Computed values

r2SCAN gives Al1 As1 Cd1 Se1 in Pca2₁ a mass per unit volume of 4.79 g/cc, an E_hull (compound itself excluded from the hull) of 1 meV atom⁻¹ and a cohesive energy of the solid of 3.21 eV per atom.
r2SCAN gives Ba1 Cu8 P4 in I4/m a mass per unit volume of 6.48 g/cc, an E_hull (compound itself excluded from the hull) of -33 meV atom⁻¹, a cohesive energy of the solid of 3.95 eV per atom and an electronic DOS g(EF) of 0.29 per eV per atom.
r2SCAN+rVV10 predicts that Sc3RhO6 in R-3 has a mass per unit volume of 4.81 g/cc, an E_hull (compound itself excluded from the hull) of 11 meV atom⁻¹ and a cohesive energy of the solid of 6.70 eV per atom.
r2SCAN gives As2 Sr1 Zn2 in P3̄m1 a mass per unit volume of 5.47 g/cc, an E_hull (compound itself excluded from the hull) of -91 meV atom⁻¹ and a cohesive energy of the solid of 2.90 eV per atom.
r2SCAN+rVV10 gives Cu2 Mg1 Se3 Si1 Te1 in Cm a mass per unit volume of 4.91 g/cc, an E_hull (compound itself excluded from the hull) of 56 meV atom⁻¹ and a cohesive energy of the solid of 3.72 eV per atom.
r2SCAN gives Cu2 In2 Mg1 S5 in Cm a mass per unit volume of 4.18 g/cc, an E_hull (compound itself excluded from the hull) of 23 meV atom⁻¹ and a cohesive energy of the solid of 3.73 eV per atom.
r2SCAN predicts that Re1 W5 in Cmmm has a mass per unit volume of 19.46 g/cc, an E_hull (compound itself excluded from the hull) of 24 meV atom⁻¹, a cohesive energy of the solid of 7.88 eV per atom and an electronic DOS g(EF) of 0.57 per eV per atom.
r2SCAN gives Co5 Ga2 Mn1 in R3̄m a mass per unit volume of 8.81 g/cc, an E_hull (compound itself excluded from the hull) of -26 meV atom⁻¹, a cohesive energy of the solid of 4.24 eV per atom and an electronic DOS g(EF) of 0.33 per eV per atom.
r2SCAN predicts that Y4ZnSi3 in Pmm2 has a mass per unit volume of 4.70 g/cc, an E_hull (compound itself excluded from the hull) of 4 meV atom⁻¹, a cohesive energy of the solid of 4.79 eV per atom and an electronic DOS g(EF) of 0.43 per eV per atom.
r2SCAN+rVV10 predicts that SbSe2 in C2/m has a mass per unit volume of 5.64 g/cc, an E_hull (compound itself excluded from the hull) of -2 meV atom⁻¹ and a cohesive energy of the solid of 2.98 eV per atom.
r2SCAN predicts that O6 Rb2 Te1 Ti1 in Fm3̄m has a mass per unit volume of 5.89 g/cc, an E_hull (compound itself excluded from the hull) of 123 meV atom⁻¹ and a cohesive energy of the solid of 4.51 eV per atom.
r2SCAN gives ScTi2PtN in I4/mcm a mass per unit volume of 8.05 g/cc, an E_hull (compound itself excluded from the hull) of -33 meV atom⁻¹, a cohesive energy of the solid of 6.21 eV per atom and an electronic DOS g(EF) of 0.29 per eV per atom.
r2SCAN gives Ag2 C3 Se3 in P1̄ a mass per unit volume of 5.25 g/cc, an E_hull (compound itself excluded from the hull) of 267 meV atom⁻¹, a cohesive energy of the solid of 4.31 eV per atom and an electronic DOS g(EF) of 0.04 per eV per atom.
rev-vdW-DF2 gives Bi1 Ge1 Te3 in P3̄1m a mass per unit volume of 6.50 g/cc and an E_hull (compound itself excluded from the hull) of 14 meV atom⁻¹.
r2SCAN+U gives Nd8Cr7RuO24 in P-1 a mass per unit volume of 7.13 g/cc and an E_hull (compound itself excluded from the hull) of 14 meV atom⁻¹.
r2SCAN gives B4 Fe1 Sc1 in Pbam a mass per unit volume of 4.66 g/cc, an E_hull (compound itself excluded from the hull) of -21 meV atom⁻¹, a cohesive energy of the solid of 6.21 eV per atom and an electronic DOS g(EF) of 0.25 per eV per atom.
r2SCAN+rVV10 gives Cs1 Ga5 Hg4 Se12 in P1 a mass per unit volume of 6.27 g/cc, an E_hull (compound itself excluded from the hull) of -8 meV atom⁻¹ and a cohesive energy of the solid of 2.97 eV per atom.
r2SCAN+rVV10 predicts that Ca1 Hg3 Se4 in P4̄3m has a mass per unit volume of 6.54 g/cc, an E_hull (compound itself excluded from the hull) of 136 meV atom⁻¹ and a cohesive energy of the solid of 2.54 eV per atom.
r2SCAN predicts that Cd1 Pd2 Sc1 Y4 in I4/mcm has a mass per unit volume of 5.95 g/cc, a cohesive energy of the solid of 4.27 eV per atom and an electronic DOS g(EF) of 1.057 per eV per atom.
r2SCAN+rVV10 predicts that alpha-P₄S₅ has a mass per unit volume of 2.20 g/cc, an E_hull (compound itself excluded from the hull) of 8 meV atom⁻¹ and a cohesive energy of the solid of 3.48 eV per atom. Experimentally, it has a density of 2.17 g/cm³ (α, 298 K, monoclinic).
optB86b-vdW predicts that In1 S3 Si1 in P3̄1m has a mass per unit volume of 3.63 g/cc and an E_hull (compound itself excluded from the hull) of 2 meV atom⁻¹.
r2SCAN gives SrSiTeO6 in P312 a mass per unit volume of 4.89 g/cc, an E_hull (compound itself excluded from the hull) of 7 meV atom⁻¹ and a cohesive energy of the solid of 5.16 eV per atom.
r2SCAN gives Al7 Cu1 N16 Ti8 in P1̄ a mass per unit volume of 4.94 g/cc, an E_hull (compound itself excluded from the hull) of 243 meV atom⁻¹, a cohesive energy of the solid of 5.94 eV per atom and an electronic DOS g(EF) of 0.23 per eV per atom.
r2SCAN predicts that Cu1 Hf2 Pt1 in P2₁/m has a mass per unit volume of 14.40 g/cc, an E_hull (compound itself excluded from the hull) of 3 meV atom⁻¹, a cohesive energy of the solid of 6.31 eV per atom and an electronic DOS g(EF) of 0.56 per eV per atom.